First-principles data

HSE06 predicts that FeRhSbO6 (#163) has a maximum absolute site-projected moment within Fe spheres of 4.12 μ_B, a maximum absolute site-projected moment within Rh spheres of 0.57 μ_B and a maximum absolute site-projected moment within O spheres of 0.12 μ_B.

r²SCAN+rVV10 predicts that AgNb2Se2S4 (#12) has a DOS-weighted average of E − E_F over occupied S 3p states of -3.37 eV.

r2SCAN gives Ca2AuGa3 (#8) an unscreened Drude plasma energy of 4.02 eV, a lowest bare plasma energy over all polarisations of 3.46 eV, a lowest plasmon frequency of 12.78 eV, a localized surface plasmon resonance quality factor −ε_1/ε_2 at 633 nm of 0.01, an opaque-surface solar absorptance α_sol of 43 % and a luminous transmittance of a 10 nm thick film of 21 %.

r2SCAN predicts that WMnIr2 (#123) has a bulk modulus K of 282 GPa.

r²SCAN+rVV10 predicts that (NH4)3(HSO4)(SO4) (#5) has an effective hole mass parallel to b of 23 m_e.

r2SCAN gives MgAu6Sn (#123) a plasma frequency of 6.64 eV, a Fermi velocity v_F (rms) of 9.81 ×10⁵ m/s, a ρ_0λ product of 11.4 ×10⁻¹⁶ Ω m², an ω_p,min of 6.35 eV, a largest principal plasma frequency of 6.77 eV and a product of resistivity and electron mean free path along the most favourable axis of 10.9 ×10⁻¹⁶ Ω m².

r2SCAN predicts that Cu2PdSn (Pmmn) has an E_form of -0.18 eV atom⁻¹.

r2SCAN predicts that ScMg2Rh2 (Cmmm) has a Sc 3d projected DOS at the Fermi level (states/eV per Sc atom) of 0.33 and a Rh 4d projected DOS at the Fermi level (states/eV per Rh atom) of 0.17.

r²SCAN+rVV10 predicts that Fr2Tl3Cl5 (#12) has a calculated minimum direct energy gap of 3.17 eV, a calculated E_g (with SOC) of 3.00 eV and a calculated spin-orbit-corrected direct band-gap energy of 3.00 eV.

r²SCAN+rVV10 predicts that KAlTe2 (#15) has a m_h* (∥ a) of 0.87 m_e and an effective hole mass parallel to b of 0.87 m_e.

r2SCAN predicts that Y2ScRu3 (#65) has an electric field gradient (EFG) V_zz at scandium nuclei of 0.28 ×10²¹ V/m², an EFG asymmetry parameter η at the Sc site of 0.48, a Sc quadrupolar coupling constant C_Q (absolute value) of 1.50 MHz and a highest pure quadrupole resonance frequency of scandium of 0.313 MHz.

r2SCAN gives PrSi (#62) a single-crystal elastic constant C44 of 50.1 GPa, a single-crystal elastic constant C55 of 49.1 GPa and a single-crystal elastic constant C66 of 72.2 GPa.

r2SCAN predicts that Mg2Ir3Sn (#164) has a lightness (L*) of 77, a CIELAB a* of 1, a b* of 2 and a C* of 2.

r²SCAN+U predicts that Cr2Ti5O13 (#2) has an effective hole mass parallel to b of 10 m_e.

r2SCAN predicts that Sr2Ir3PdSn4 (P-4m2) has an imaginary part of the interband dielectric function at 0.5 eV of 86, an imaginary part of the interband dielectric function at 0.75 eV of 56, an imaginary part of the interband dielectric function at 1 eV of 37, an imaginary part of the interband dielectric function at 1.25 eV of 28, an imaginary part of the interband dielectric function at 1.5 eV of 19 and an imaginary part of the interband dielectric function at 2 eV of 11.

r²SCAN+U predicts that CaCoO3 (#2) has a largest sphere-integrated spin magnetic moment of 0.95 μ_B.

r2SCAN predicts that KAu(IO3)4 (#5) has a single-crystal elastic constant C11 of 50.4 GPa, a single-crystal elastic constant C12 of 11.3 GPa, a single-crystal elastic constant C13 of 7.8 GPa, a single-crystal elastic constant C22 of 27.4 GPa, a single-crystal elastic constant C23 of 16.1 GPa and a single-crystal elastic constant C33 of 52.2 GPa.

r2SCAN gives Sr3W5N12 (#230) an E_above_hull of 6 meV/atom, a cohesive energy per atom of 5.93 eV atom⁻¹, a calculated density of 8.06 g cm⁻³ and a formation energy E_f calculated with spin–orbit coupling (SOC) of -0.777 eV atom⁻¹.

r2SCAN gives the 193Ir Mössbauer parameters of BaFeIrAs2 (#119) an isomeric shift of iridium referred to Ir metal of -0.55 mm/s.

r2SCAN predicts that PdGeRuO6 (#102) has a Pugh ratio (K/G) of 2.28, a longitudinal speed of sound of 7.55 km s⁻¹, a sound velocity v_T (shear mode) of 3.97 km s⁻¹, a Debye velocity of 4.44 km s⁻¹, a Θ_D of 609 K and a lower limit of lattice thermal conductivity of 1.8 W m⁻¹ K⁻¹.

r2SCAN gives TiNi4As2 (#136) an avg. spin mag. moment per Ti (own + induced) of 0.75 μ_B.

r²SCAN+rVV10 gives Ba4PdPtCl2 (P2/m) a plasma frequency of 2.81 eV, a Fermi velocity v_F (rms) of 4.06 ×10⁵ m/s, a ρ_0λ product of 26.3 ×10⁻¹⁶ Ω m², an ω_p,min of 1.35 eV, a largest principal plasma frequency of 3.33 eV and a product of resistivity and electron mean free path along the most favourable axis of 19.1 ×10⁻¹⁶ Ω m².

r2SCAN predicts that La2Pd6AlB (#166) has a λ at the reflectance dip of 650 nm and a reflectivity at the dip of 45 %.

r2SCAN gives LaRhSi2 (P21/m) a ρλ along the worst axis of 28.2 ×10⁻¹⁶ Ω m².